Computed values

When a pair made of Li in an interstitial position and a Si-site vacancy in alpha-quartz SiO2 (charge -2, spin 1/2, about C1 symmetry, nucleus: O with 1 Si at 1.60 Å and 1 Li at 1.89 Å, with the most spin) is calculated with hybrid DFT (HSE06) (remark: HSE06, which gave the structure, may spread the hole too far), the isotropic ¹⁷O hyperfine constant A_iso is -52.8 MHz, the oxygen-17 anisotropic hyperfine constant b, defined by A∥ = a + 2b is -98.2 MHz, the CQ(¹⁷O) is -10.2 MHz, the quadrupolar asymmetry parameter ηQ is 0.65, the spin-up minus spin-down electron count in the atom's Voronoi cell is 0.628 electrons and the site-projected net spin of s character (PAW sphere) is 0.011 electrons. When Co in an interstitial position in monoclinic HfO2 (charge +1, spin 1, about Ci symmetry, nucleus: O with 1 Co at 2.04 Å and 3 Hf at 2.11 to 2.15 Å, 2.04 Å from the atom with the most spin, mean of 2 alike) is calculated with PBEsol on HSE06 geometries, the isotropic ¹⁷O hyperfine constant A_iso is -17.1 MHz, the oxygen-17 anisotropic hyperfine constant b, defined by A∥ = a + 2b is -4.27 MHz, the CQ(¹⁷O) is 2.01 MHz and the spin-up minus spin-down electron count in the atom's Voronoi cell is 0.040 electrons.